ordered Ba0.5Sr0.5In in R3m, no. 160 was studied in r2SCAN, where its θ_D^el equals 154.9 K.
Within WC, ordered CdS0.8Se0.2 in I4/m, no. 87 (remark: doubtful: it includes the strain energy of another functional's geometry) is found to have a ΔH_f of -0.53 eV atom⁻¹.
intermetallic ScWFe in Imma, no. 74 was studied in PBEsol+DMFT, where its largest lasting magnetic moment of any d shell in the paramagnetic regime equals 0.459 μB, its max. instantaneous d moment equals 1.842 μB and its quasiparticle mass renormalisation equals 1.433.
Within rigid-ion Morse (force field), ilmenite-type ZnSnO3 (uniaxial strain ε = -0.5% along [0001]) is found to have a V/N of 11.2 A^3/atom.
L1₁-ordered PtCu (uniaxial strain ε = -1.5% along [11-20]) was studied in EAM (force field), where its E(ε) − E(0) equals 1.295 meV/atom and its axial stress under uniaxial loading (tensile positive) equals -2.205 GPa.
intermetallic Ta5Fe in P4/mmm, no. 123 was studied in r2SCAN, where its V/N equals 16.9 A^3/atom.
Within GAM, iron nickel silicide (Fe3NiSi4) in R3, no. 146 (at 7.5 GPa) is found to have a V/N of 10.2 A^3/atom.
Within rVV10, C6H8Al2O4 in P-1, no. 2 (under uniaxial strain of +2% in the [001] direction, other dimensions fixed) is found to have an avg. NN distance r_NN of 1.156 Å, a d_min(H–first shell) of 0.979 Å and a longest H–neighbour distance in the first coordination sphere of 1.097 Å.
Within SevenNet-l3i5 (machine-learned potential), LaY2Fe9 in R-3m (remark: without LO-TO splitting) is found to have a highest-frequency Γ mode without LO–TO splitting of 273 cm-1.
Within HSE06+D3(BJ), 3R-Ta2CS2 in R-3m is found to have a calculated electronic band gap of 0.00 eV.
NpAlGa in P63/mmc was studied in OFR2, where its magnetic moment per atom equals 1.12 Bohr magnetons per atom.
Within PBEsol+DMFT, intermetallic TiZn2Al5 in C2/m, no. 12 (+1% biaxial strain parallel to (010)) is found to have a largest lasting magnetic moment of any d shell in the paramagnetic regime of 0.115 μB, a max. instantaneous d moment of 1.675 μB and a quasiparticle mass renormalisation of 1.068.